We ran r2SCAN+rVV10 on the band of the Hf-O stretch of OH bonded to Hf (mixed with the motion of the slab's own bonds; the highest in wavenumber of 3 such; one mode per cell) at the reacting site before the step Hf-O-H* + ZrCl4 → Hf-O-ZrCl3* + HCl (earlier: HfCl4 binds at O-H and loses Cl as HCl, then H2O replaces the grafted group's Cl with OH, releasing HCl (three times)) on hydroxylated α-cristobalite SiO2(101) (single silanols, 4.9 OH/nm²) (in-plane cell area of 1.6 nm²) (remark: less sure, as it couples to atoms that were held) and found that its fraction of the band's vibrational character from the assigned motion is 65 %.
We ran transition-state theory on rev-vdW-DF2//r2SCAN+rVV10 on the reaction Mo(NtBu)2(NMe2)2 → Mo(NtBu)2(NMe2)* + NMe2* (Mo(NtBu)2(NMe2)2 = bis(tert-butylimido)bis(dimethylamido)molybdenum) at a full inhibitor layer of butanethiol (bound by BuSH → C4H9S* + ½ H2; 5.9 per nm²) on clean (110) facet of Mo (cell footprint 1.54 nm², gas pressure set to 10 Pa) (remark: not checked against measurements; a surface atom is drawn up, over an unknown barrier; from a constrained structure, not a true saddle; its electronic state is in doubt; the top may be a constrained point on the way into the layer; with estimated vibrations) and found that its activation energy for reaction out of the adsorbed state from the Arrhenius equation at 250 °C is 7.72 eV, its log10 of the rate constant from the adsorbed state in s⁻¹ at 250 °C is -64.8 and its log10 of the reaction probability at 250 °C is -80.2.
When an O atom (bonded to 3 In and 1 Zn at 2.10 to 2.14 Å) in amorphous oxide with a metal composition of In:Ga:Zn = 5:1:3 (defect-free quenched configuration #4) is calculated with r²SCAN (remark: such values missed their lab check; a learned potential made the glass), the ¹⁷O quadrupole coupling C_Q (eQV_zz/h) is -2.95 MHz and the quadrupolar asymmetry is 0.56.
When the isolated neutral Si–Cu diatomic system (zero of energy at infinitely separated atoms, lowest electronic state obtained) is calculated with scalar-relativistic LDA (remark: not checked against measurements), the pair interaction energy at an interatomic distance of 1.8 Å is -2.321 eV and the pair interaction energy at an interatomic distance of 2 Å is -3.177 eV.
When the Al-H pair (Al_Y–H_i) in cubic Y2O3 (most stable geometry for each charge state) is calculated with HSE06 (remark: the supercell may bias an open shell's anisotropy; not checked against measurements), the variation in defect formation energy with Fermi level at the top of the valence band, charge state +2, isotropic volume change of -1.5% is -70 meV, the variation in defect formation energy with Fermi level at the top of the valence band, charge state +2, isotropic volume change of +1.5% is 53 meV, the formation energy shift for q = +2 at E_F = E_V under -2% in-plane biaxial strain on (001), energetically preferred orientation is -122 meV, the formation energy shift for q = +2 at E_F = E_V under +2% in-plane biaxial strain on (001), energetically preferred orientation is 66 meV, the ΔE_form (-1% strain, uniaxial stress ∥ [110], q = +2, E_F at VBM, most stable orientation) is -59 meV and the ΔE_form (+1% strain, uniaxial stress ∥ [110], q = +2, E_F at VBM, most stable orientation) is -46 meV.
When an In atom (bonded to 5 O; to 6 O without the defect; 2.62 Å from the defect) at an O vacancy holding one H (charge +1; as H on metal; the missing O was bonded to 4 In and 1 Zn; nearest metals Zn at 1.9 Å, In at 2.4 Å, In at 2.6 Å, In at 2.8 Å and In at 2.8 Å) in a-In-Zn-O (cation ratio In:Zn = 5:1) is calculated with HSE06 on r2SCAN geometries (remark: such values missed their lab check, which had only other elements; a learned potential made the glass), the C_Q (e²qQ/h) of ¹¹⁵In is -201 MHz.
We ran r²SCAN on a Ga atom (bonded to 4 O; 3.02 Å from the defect) at an O vacancy holding one H (charge +1; as H on metal; the missing O was bonded to 2 Ga and 2 Zn; nearest metals Ga at 1.9 Å, Zn at 2.1 Å, Zn at 2.5 Å, Ga at 3.0 Å and Zn at 3.1 Å) in amorphous oxide with a metal composition of In:Ga:Zn = 1:3:6 (remark: not checked against measurements; a learned potential made the glass; without the cell's charged background, about 0.2 eV higher per unit of positive charge; with the core hole its sign may differ) and found that its Ga 1s binding energy shift in the initial-state approximation, relative to the Ga mean in the pristine film is -0.02 eV and its change in the atom's initial-state Ga 1s binding energy on introducing the defect is 0.26 eV.
We ran binary-encounter-Bethe (BEB) theory on Hartree-Fock orbitals with an ωB97M-V threshold on gaseous PdH2 (name: palladium dihydride) (remark: not checked against measurements; Hartree-Fock's electronic state may differ from DFT's; a species has a lower, rearranged form) and found that its total ionization cross section at an incident electron energy of 10 eV is 0.0690 Å², its total ionization cross section at an incident electron energy of 12 eV is 0.324 Å², its total ionization cross section at an incident electron energy of 15 eV is 1.03 Å², its total ionization cross section at an incident electron energy of 20 eV is 2.42 Å², its total ionization cross section at an incident electron energy of 30 eV is 4.22 Å² and its total ionization cross section at an incident electron energy of 50 eV is 5.60 Å².
When Si_1 on clean AlN(10-10) is calculated with transition-state theory on HSE06//r2SCAN+rVV10 with r2SCAN+rVV10's prefactor (remark: the same calculation in r2SCAN+rVV10 missed its lab check on barriers), the adatom hop rate per path along the second-easiest diffusion direction at 25 °C is 5.6e-23 s⁻¹, the adatom hop rate per path along the second-easiest diffusion direction at 100 °C is 7.2e-16 s⁻¹, the adatom hop rate per path along the second-easiest diffusion direction at 250 °C is 9.2e-08 s⁻¹ and the adatom hop rate per path along the second-easiest diffusion direction at 400 °C is 0.0029 s⁻¹.
When the Σ3 (77-2)/(1 1 10) ATGB with a [1-10] tilt axis in bcc-Ta is calculated with r²SCAN (remark: not checked against measurements), the interfacial work of separation is 4.53 J/m^2.
We ran r²SCAN on a Si-on-Mo antisite in cubic Mo3Si [Pm-3n, cubic] and found that its relaxation volume in a 216-site supercell is -1.4 Å3, its separation between the defect atom and its nearest Mo neighbour is 2.36 angstrom, its off-center displacement of the Si defect atom is 0.10 angstrom and its Bader net charge of the silicon atom forming the defect is 0.06 e.
When the reaction H* + H* → H2(g) (recombinative desorption) at two top atoms that surface each other across a trough (Ga-H and N-H) on otherwise clean GaN(10-10) (1.32 nm² cell) is calculated with r2SCAN+rVV10 (remark: not checked against measurements), the reaction energy to the separated products is 1.44 eV, the E_rxn, adsorbed final state, no desorption is 1.28 eV and the E_des (product) is 0.17 eV.
We ran TASK on r2SCAN geometries on GaAs (F-43m) with Mg on 6.25% of the Ga sites (1.4×10²¹ cm⁻³) (periodic array of neutral dopants, at the undoped r2SCAN lattice, no spin-orbit coupling) (remark: the same calculation in HSE06 missed its lab check) and found that its optical bandgap increase with E_F lowered rigidly in the undoped host bands to give the same hole count is 0.637 eV, its optical mass m_opt of the pristine host in the rigid-band approximation (RBA) at equivalent hole doping is 0.425 m_e and its unscreened plasma frequency ħω_p (rigid-band model of the undoped host, same hole density) is 2.11 eV.
We ran HSE06 on r2SCAN+rVV10 geometries on tetragonal (P42/nmc) Hf0.5Zr0.5O2 with Al on 6.25% of the cation sites and compensating vacancies on 1.56% of the O sites (stress-free, one quasi-random Hf15Zr15Al2O63 cell) (remark: not checked against measurements) and found that its highest occupied electronic level measured from that of the polar Pca2_1 structure, with energies lined up at the anions is -0.14 eV and its conduction band minimum relative to that of the polar Pca21 phase (aligned at the anions) is 0.43 eV.
When a single Nb_Si defect 6.1 Å beneath the Si-terminated CoSi2(111) surface is calculated with rev-vdW-DF2 (remark: this method missed its lab check on pure metals; the thin clean slab is slightly more stable with its upper planes slid), the reaction energy ΔE for host + Nb(s) → Nb-substituted host + Si(s) is 0.44 eV.
When an isolated pair of neutral He atoms (lowest electronic state found, classical scattering by the repulsive part of the potential, by centre-of-mass energy) is calculated with scalar-relativistic ωB97M-V (remark: the same calculation in r2SCAN missed its lab check on noble gases' repulsion below 80 eV), the momentum-transfer cross section at 100 eV is 0.307 Å² and the momentum-transfer cross section at 300 eV is 0.0824 Å².
When the aqueous cleavage of the B-O bond of [B(OH)F2-OSiH3]⁻ (a cluster model of borosilicate glass) by water (3 further explicit waters, in pure water, an alternative to the lowest path found, dissociative path) is calculated with ωB97M-V/SMD//B3LYP-D4 (remark: this method missed its lab check; rough, as a constrained structure stands in for a saddle), the Gibbs free energy barrier at 25 °C (largest rise from the reactants or any preceding minimum) is 110.0 kJ/mol.
We ran r2SCAN-D4//ωB97X-D3(BJ) on the unimolecular decomposition of RuI2(CO)2(g) to RuI(CO)2(g) and I(g) (remark: not checked against measurements) and found that its bond cleavage energy at 0 K is 2.23 eV.
When the reaction HfI4 → HfI3* + I* on a-Si3N4 with 4.3 NH2/nm² and 4.3 NH/nm² (cell footprint 1.16 nm², gas pressure set to 10 Pa) is calculated with transition-state theory on optB88-vdW//r2SCAN+rVV10 (remark: r2SCAN+rVV10 missed its lab check on sticking probabilities; includes a surface proton's move; its edge-sharing tetrahedra may be unusually reactive; one patch of a glass that a learned potential made; the saddle may be that of another motion; the slab has a lower form; with estimated vibrations), the log10 of the rate constant from the adsorbed state in s⁻¹ at 250 °C is -4.1.
When gaseous SnFI (name: fluoroiodotin) is calculated with ωB97M-V//ωB97X-D3(BJ), the Sn-centred 5p character of the orbital holding the additional electron in the structurally relaxed anion is 88 %, the I-centred 5p character of the orbital holding the additional electron in the structurally relaxed anion is 6 % and the RMS radius of the excess-electron orbital in the relaxed anion is 2.1 angstrom.
We ran B2GP-PLYP-D3(BJ)//ωB97X-D3(BJ) on the reaction H3PO4(g) → PO(OH)2(g) + OH(g) (parent molecule: phosphoric acid) (remark: not checked against measurements) and found that its bond cleavage energy at 0 K is 5.08 eV.
We ran HSE06-D3(BJ)//r2SCAN+rVV10 with a ωB97M-V cluster correction on the etch step (*Si)2GeCl2 → the surface without it + GeCl2(g) (GeCl2 leaving; once the site has reacted with 1 Cl2) on Si0.5Ge0.5(100)(2×1) with one Cl per dimer atom (1.22 nm² cell, Ge site starting with 2.14 and 2.24 Å bonds to Cl and 2.37 and 2.46 Å bonds to Si) (remark: r2SCAN+rVV10 missed its lab check on desorption; includes the strain of a crowded layer; one random arrangement of the alloy) and found that its reaction energy including product desorption is 1.23 eV and its reaction energy of the product desorption step is 0.38 eV.
We ran r2SCAN+rVV10 on the reaction Mo(cht)(CO)3 → Mo(cht)(CO)2* + CO* (Mo(cht)(CO)3 = tricarbonyl(cycloheptatriene)molybdenum) on bare W(110) (1.13 nm² cell) (remark: this method missed its lab check on barriers; the adsorbed molecule has a nearly broken bond) and found that its surface reaction barrier starting from the adsorbed state is 0.50 eV.
When the recoil ejection of Cl from the surface of initially bare TiN(100), then modified (added Cl: 1.4 per nm²) (kick along the outward normal to the Cl atom, which has 1 Cl-Ti bond to the surface and is outermost, 0.71 nm² cell at 0 K) is calculated with r2SCAN molecular dynamics (remark: not checked against measurements), the estimated kinetic energy remaining in the outward motion of Cl once free of the surface, given a recoil of 6.639 eV is 2.27 eV.